First-principles data

At the r2SCAN meta-GGA level, Al-site Ge at the [1-10] symmetric tilt Σ3 (111) grain boundary in CsCl-type RuAl (optimal segregation site, A = 0.62 nm² per solute atom) shows a closest Ge-Ru separation at the solute atom of 2.49 Å, a closest Ge-Al separation at the solute atom of 3.05 Å, a Q_Bader(Ge solute) of 0.22 e and a Voronoi polyhedral volume of the Ge solute atom of 14.2 Å³.